Calculated properties

crystal  space group  system  method  remark  result
Ga2Al4O8(O2)  Pnnm  Mg on Al's site  r2SCAN, against HSE06's band edges  -  defect's deepest level, from the nearer band edge 1.88 eV; defect's acceptor level, above the valence-band top 1.88 eV; defect's classical barrier to capture 1.21 eV; peak energy of the acceptor's emission 2.50 eV
InGa4Sb5  R3m  cadmium-for-gallium substitution (Cd_Ga)  a hydrogen-like model (on r2SCAN+rVV10's band mass)  a hydrogen-like estimate  defect's deepest level, from the nearer band edge 0.02 eV; Cd's acceptor level above the valence-band top 0.02 eV
Ca3Mg9Al8Si12O48  C2  fluorine interstitial (F_i)  r2SCAN, against HSE06's band edges  -  defect's deepest level, from the nearer band edge 2.34 eV; defect's acceptor level, above the valence-band top 2.34 eV
Ba3ScBi3  Cmce  calcium-for-scandium substitution (Ca_Sc)  r2SCAN+rVV10, against HSE06's band edges  -  defect's deepest level, from the nearer band edge 0.12 eV; Ca's acceptor level above the valence-band top 0.12 eV
Sn3GeO8  Immm  interstitial Fe  r2SCAN, against HSE06's band edges  -  defect's deepest level, from the nearer band edge 1.10 eV
Sr2Al2O5  Ima2  oxygen self-interstitial (O_i)  r2SCAN, against HSE06's band edges  -  defect's deepest level, from the nearer band edge 1.49 eV
Hg5SeS4  P3m1  hydrogen interstitial (H_i)  a hydrogen-like model (on r2SCAN+rVV10's band mass)  a hydrogen-like estimate  defect's deepest level, from the nearer band edge 0.01 eV; defect's donor level, below the conduction-band bottom 0.01 eV
Ca2Bi10O17  P1  gallium interstitial (Ga_i)  r2SCAN+rVV10, against HSE06's band edges  -  defect's deepest level, from the nearer band edge 1.12 eV
HgGaSbTe  R3m  interstitial H  a hydrogen-like model (on r2SCAN+rVV10's band mass)  a hydrogen-like estimate  defect's deepest level, from the nearer band edge 0.00 eV; defect's donor level, below the conduction-band bottom 0.00 eV
MgCdSn2As4  I-4  In on Sn's site  a hydrogen-like model (on r2SCAN+rVV10's band mass)  a hydrogen-like estimate  defect's deepest level, from the nearer band edge 0.02 eV; In's acceptor level above the valence-band top 0.02 eV
Ga3AlP4  I-42m  lithium-for-gallium substitution (Li_Ga)  r2SCAN, against HSE06's band edges  -  defect's deepest level, from the nearer band edge 0.82 eV
CuBe2GaTe4  I-42m  Zn on Ga's site  r2SCAN, against HSE06's band edges  -  defect's deepest level, from the nearer band edge 0.04 eV; dopant acceptor level above the valence-band top 0.04 eV
Cd2ZnTe3  Cc  indium-for-cadmium substitution (In_Cd)  r2SCAN+rVV10, against HSE06's band edges  -  defect's deepest level, from the nearer band edge 0.07 eV; dopant donor level below the conduction-band bottom 0.07 eV
MgHg2CdS4  I-42m  interstitial Fe  r2SCAN+rVV10, against HSE06's band edges  -  defect's deepest level, from the nearer band edge 0.82 eV
CuAu-ordered InGaSb2  -  hydrogen interstitial (H_i)  r2SCAN+rVV10, against HSE06's band edges  -  defect's deepest level, from the nearer band edge 0.10 eV; defect's donor level, below the conduction-band bottom 0.10 eV; defect's acceptor level, above the valence-band top 0.31 eV; formation energy of interstitial H⁺ at the valence-band top 1.63 eV
rutile (TiO2)  -  zinc interstitial (Zn_i)  r2SCAN, against HSE06's band edges  -  defect's deepest level, from the nearer band edge 0.14 eV